L21 Ni₂TaAl by optB86b-vdW => cell volume per atom 13.2 Å^3/atom